Calculated properties

[GAM] YPd7 in Fm-3m (remark: doubtful): density of states within about 0.4 eV of the Fermi energy = 1.145 states/eV per atom
[SCAN+rVV10] 1T-VS2: density of states within about 0.4 eV of the Fermi energy = 0.584 states/eV per atom, near-EF spin polarization = 65.47 %, maximum local spin moment = 1.160 μ_B
[r²SCAN+SOC] W2Mo7Pt3 in Pm, Hf substituting for W (site 2 of 2), 1 in 4: density of states within about 0.4 eV of the Fermi energy = 0.816 states/eV per atom
[GGA-PBEsol] Zr3Ta5C8 in C2/m, neutral Ta on the Zr site (site 2 of 2), 48-atom simulation cell: density of states within about 0.4 eV of the Fermi energy = 0.282 states/eV per atom
[WC] BaAuAl6 in P4/mmm, neutral Ba on the Al site (5-fold site), 32-atom simulation cell: density of states within about 0.4 eV of the Fermi energy = 0.323 states/eV per atom
[HSE06+D3(BJ)] NbMo3S7Se in Pm, Cr dopant on a Mo site (next to 6 S), 1 out of 6: density of states within about 0.4 eV of the Fermi energy = 0.129 states/eV per atom, near-EF spin polarization = -29.18 %, net spin magnetic moment per cell = 1.489 μ_B, maximum local spin moment = 2.427 μ_B
[OFR2] Au4Ag in I4/mmm, neutral Ag on the Au site (next to 4 Ag and 8 Au), 25-atom simulation cell: density of states within about 0.4 eV of the Fermi energy = 0.260 states/eV per atom
[BEEF-vdW] MgLa2Sn9 in P4/mmm, neutral Sn vacancy (site 1 of 4), 24-atom simulation cell (remark: doubtful): density of states within about 0.4 eV of the Fermi energy = 0.591 states/eV per atom
[MS-PBEl] ScHfRhZn in F-43m: density of states within about 0.4 eV of the Fermi energy = 0.630 states/eV per atom
[HSE] NbRu3Si2 in P4/mmm, Ni substituting for Ru (13-fold site), 1 in 12: density of states within about 0.4 eV of the Fermi energy = 0.338 states/eV per atom
[r²SCAN] LiDySe2 in R-3m: density of states within about 0.4 eV of the Fermi energy = 0.720 states/eV per atom, near-EF spin polarization = -90.89 %, maximum local spin moment = 4.856 μ_B
[rMS-RPBEl] post-perovskite CaRuO3 (remark: doubtful: the cells may be in different spin or electronic states, so their differences needn't come from the stated change): density of states within about 0.4 eV of the Fermi energy = 0.635 states/eV per atom
[SG4] Y2Pt4ZnGa3 in C222: density of states within about 0.4 eV of the Fermi energy = 0.469 states/eV per atom
[HSE] D019 Ti3In in P63/mmc, Pb substituting for In, 1 in 6: density of states within about 0.4 eV of the Fermi energy = 0.610 states/eV per atom
[HSE] TaZn2Ga4 in I4/mmm: density of states within about 0.4 eV of the Fermi energy = 0.303 states/eV per atom
[GGA-PBEsol] Ca2MgNi2 in C2/m, Zn dopant on a Mg site, 1 out of 7: density of states within about 0.4 eV of the Fermi energy = 0.498 states/eV per atom